First-principles data

r2SCAN gives the (20-21) facet of ZrOsB in P-62m a work function φ of 4.07 eV.
RPBE gives the (001) facet of CoPd in Cmcm a work function φ of 4.61 eV.
r²SCAN+rVV10 gives the (210) facet of NbTe4 in P4/mcc a work function φ of 4.21 eV.
r2SCAN gives the (111) facet of CuAu in I41/amd a work function φ of 4.78 eV.
r²SCAN+rVV10 gives the (10-14) facet of MoN2 in R-3m a work function φ of 6.25 eV.
r2SCAN predicts that the (02-21) facet of NiPt3Al6 in P-3m1 (spin polarization neglected) has a work function φ of 4.43 eV.
PBEsol predicts that the (0001) surface of Mg2Sn5Te8 in P-3m1 has a work function φ of 5.95 eV.
r2SCAN predicts that the (111) facet of YPt5Si in P4/mmm has a work function φ of 4.58 eV.